Simulation summary

Compound	Space group	Method	Remark	E_mix (ref. HfPtS4 and HfZrS4, both C2/m) [meV per atom]
Hf2PtS8Zr	P-1	PET-OMat-S+D3(BJ) (machine-learned potential)	doubtful: the cell and its end members may not have kept one structure	28.27